Within DFT (r2SCAN), YFe (space group Pnma) is found to have a shortest Fe–Fe bond length of 2.37 Å and a nearest-neighbour bond length d(Y–Fe) of 2.97 Å.

Within r2SCAN+rVV10, Rb₂USb₂S₆ (space group C2/m) is found to have a nearest-neighbour bond length d(U–S) of 2.68 Å, a nearest-neighbour bond length d(Sb–S) of 2.72 Å and a nearest-neighbour bond length d(Rb–S) of 3.32 Å.